Simulation summary

compound, case, method, remark, nuclear quadrupole coupling constant C_Q of ¹⁷O [MHz], electric field gradient asymmetry parameter
a-InGaZnO4 obtained at a quenching rate of 270 K ps⁻¹, "O atom (bonded to 3 In and 1 Ga; 2.91 Å from the defect) at an O vacancy holding one H (charge -1; as H on metal; the missing O was bonded to 2 In and 1 Ga; nearest metals Zn at 1.7 Å, In at 2.0 Å, In at 2.5 Å, Zn at 3.0 Å and Ga at 3.5 Å)", r²SCAN, "such values missed their lab check; a learned potential made the glass; it may ionize in a larger cell; metals trap two of the electrons, and in HSE06 such forms are almost never as stable as charge +1", 2.07, 0.39